{"formula": "Ta3Al5", "sg": "Pmmm", "case": "+2% biaxial strain in the (001) plane", "xc": "DFT (PBE)", "a-axis length [Å]": 3.954, "b [Å]": 4.159, "cell length c [Å]": 8.147, "D_calc [g/cc]": 8.401, "mean nearest-neighbour distance [Å]": 2.789, "shortest bond length from Al to its first coordination sphere [Å]": 2.751}
{"formula": "Ge4 Si1 Sn3", "sg": "P-43m, #215", "case": "+2.4% (001) biaxial strain", "xc": "GFN1-xTB (tight binding)", "mean atomic volume [Å³ per atom]": 27.1}
{"formula": "Co2GeSi", "sg": "P21", "case": "+0.75% shear strain between [010] and [001]", "xc": "DFT-LDA", "calculated bandgap energy [eV]": 0.00}
{"formula": "C2 Nb1 Ta1", "sg": "R-3m, #166", "case": "+2.25% strain applied along the [0001] axis", "xc": "PW91", "density of states within about 0.2 eV of the Fermi energy [states/eV per atom]": 0.341, "average band velocity magnitude at E_F [10⁵ m/s]": 7.471}